DFT results

| compound | symmetry | system | functional | remark | result | expt. |
|---|---|---|---|---|---|---|
| BiCuSeO | P4/nmm | (100) surface, 3.9 Å film | HSE | - | electron affinity 3.17 eV | - |
| NbSSe | - | Bi substituting for Se in a sheet, 1 in 12 | GGA-PBE | doubtful: the average over energy may be far from the value at the Fermi level itself, and can even change the other way | density of states within about 0.4 eV of the Fermi level 0.637 states/eV per atom | - |
| W2MoS4Se2 | - | sheet | GGA-PBE | - | calculated widest gap near the Fermi level 1.798 eV; calculated gap between filled and empty levels 1.798 eV | - |
| corundum-type indium sesquioxide | - | - | DFT-LDA | - | calculated band gap 1.09 eV | optical gap = 3.7 eV (corundum (α)) |
| (100)-oriented Pd₂GeSi surface | No. 31 | film thickness 3.5 Å | GGA-PBE | - | work function 4.64 eV | - |
| (010)-oriented InGa₂N₃ surface | No. 44 | film thickness 10.0 Å | HSE06@PBE | - | calculated band gap 1.77 eV | - |
| CoAgAl₂ | No. 123 | neutral Vac_Al center, 32-atom supercell | GGA-PBEsol | - | mean outward shift of the defect site's first shell of neighbours 0.052 Å; largest shift of a host atom 0.136 Å | - |
| C40 tantalum disilicide | - | - | GGA-PBEsol | - | formation energy -0.58 eV per atom | formation enthalpy = -119.2 kJ/mol, or -0.4118 eV/atom (298 K) |
| B1 silver(I) bromide | - | - | GGA-PBE | - | lattice constant a 5.839 Å; density 6.266 g/cm³; mean distance to the nearest neighbour 2.919 Å; mean distance from Br to its 6 nearest neighbours 2.919 Å | a = 5.77 Å (sodium chloride structure, 298 K), density = 6.473 g/cm³ (bromyrite, 298 K) |
| Be₂MnCo | No. 225 | Al_Co center, 1-in-8 replacement | PET-OMat-S (machine-learned potential) | - | substitution energy 0.58 eV | - |
| GeCrTe₃ | - | vanadium on the Cr site in a sheet, 25% V-doped | GGA-PBE | - | ionization energy 4.95 eV | - |
| (10-10)-oriented Ba₃Al₃SiGe₂ surface | No. 155 | film thickness 6.6 Å | r2SCAN+D3(BJ) | - | work function 3.20 eV | - |
| Li2GaAlO4 | C2/m | Si substituting for Ga, 1 in 4 | PET-OMat-S (machine-learned potential) | - | substitution energy 0.05 eV | - |
| YLuSi₂O₇ | No. 5 | - | SevenNet-l3i5 (machine-learned potential) | - | bulk modulus 145 GPa | - |
| (10-10)-oriented Pd₅Ni surface | No. 164 | film thickness 4.8 Å | WC | doubtful: it includes the strain energy of another functional's geometry | surface energy 1.97 J/m² | - |
| PtPdSi₂ | No. 31 | neutral Oᵢ center, pure-element reservoirs, 32-atom supercell | GGA-PBE | doubtful: it includes the strain energy of another functional's geometry | formation energy 0.16 eV | - |